Calculated properties

When cubic Ir7 W1 [Fm-3m] is calculated with BEEF-vdW, the density of states within about 0.2 eV of the Fermi level is 0.758 states/eV per atom, the shear modulus (Hill average) is 214.0 GPa, the Young's modulus (Hill average) is 528.1 GPa, the elastic constant C11 is 558.0 GPa, the elastic constant C12 is 217.2 GPa and the elastic constant C44 is 249.2 GPa.
When hexagonal Cu1 In1 [P63/mmc] (-1.5% strain applied along the [1-100] axis) is calculated with DFT (LDA), the density of states within about 0.2 eV of the Fermi level is 0.419 states/eV per atom, the mean Fermi velocity is 10.47 10⁵ m/s, the energy relative to the unstrained cell is 0.660 meV/atom and the uniaxial stress, positive in tension is -0.710 GPa.
We ran DFT (LDA) on orthorhombic Ge1 Si1 Sn2 [Pmm2] and found that its density of states within about 0.2 eV of the Fermi level is 0.038 states/eV per atom, its shear modulus (Hill average) is 38.44 GPa, its Young's modulus (Hill average) is 95.04 GPa, its Poisson's ratio (Hill average) is 0.236, its Vickers hardness (empirical estimate) is 5.804 GPa and its longitudinal speed of sound in a polycrystal is 4.577 km/s.
When hexagonal Ag1 C2 Hf4 S1 [P-6m2] is calculated with DFT-r2SCAN, the density of states within about 0.2 eV of the Fermi level is 0.485 states/eV per atom.
We ran TPSS on orthorhombic Cu1 Ru3 Ti4 [Pmmm] and found that its density of states within about 0.2 eV of the Fermi level is 0.630 states/eV per atom.
When tetragonal Cd1 Cu1 Zn2 [P4/mmm] (with the lattice vectors of AgCuZn2) is calculated with DFT (LDA), the density of states within about 0.2 eV of the Fermi level is 0.172 states/eV per atom.
When HfZrNbTe6 [P3m1] (-0.8% biaxial strain in the (0001) plane) is calculated with rVV10, the density of states within about 0.2 eV of the Fermi level is 0.498 states/eV per atom, the energy relative to the unstrained cell is 1.000 meV/atom and the mean in-plane stress, positive in tension is -0.608 GPa.
We ran DFT-r2SCAN on trigonal Al1 Ga3 N2 P2 [P3m1] and found that its density of states within about 0.2 eV of the Fermi level is 0.059 states/eV per atom.
We ran DFT-r2SCAN on rhombohedral Al1 Ga2 La4 [R-3m] and found that its density of states within about 0.2 eV of the Fermi level is 1.003 states/eV per atom.
When tetragonal Al1 Ca2 La1 N1 [P4/mmm] (with the lattice vectors of Ca2LaInN) is calculated with rev-vdW-DF2, the density of states within about 0.2 eV of the Fermi level is 1.033 states/eV per atom.
We ran WC on L10 VPt (-2% isotropic strain within the (001) plane) and found that its density of states within about 0.2 eV of the Fermi level is 0.671 states/eV per atom, its mean Fermi velocity is 4.883 10⁵ m/s, its energy relative to the unstrained cell is 20.09 meV/atom and its mean in-plane stress, positive in tension is -12.10 GPa.
We ran DFT-r2SCAN on WCu [P63/mmc] (on the lattice of NbCu) and found that its density of states within about 0.2 eV of the Fermi level is 1.262 states/eV per atom, its mean Fermi velocity is 2.579 10⁵ m/s, its Drude plasma energy (mean over directions) is 4.383 eV, its Drude plasma energy (in the basal plane) is 4.324 eV, its Drude plasma energy (along c) is 4.498 eV and its resistivity times mean free path, ρλ (mean over directions) is 8.441 10⁻¹⁶ Ω m².